Simulation summary

* Cu [No. 225], (100) cleavage through a layer of substitutional P on Cu sites, 3.92 P atoms/nm² (1 per 4 primitive surface cells), charge-neutral supercell, cleaved between atomic layers 1.79 Å apart: DFT-r2SCAN (remark: this method missed its lab check) segregation energy per P atom from the bulk to the relaxed fracture surface (negative for an embrittler) -0.87 eV, relative change in relaxed cleavage energy compared with the pristine crystal -15.6 %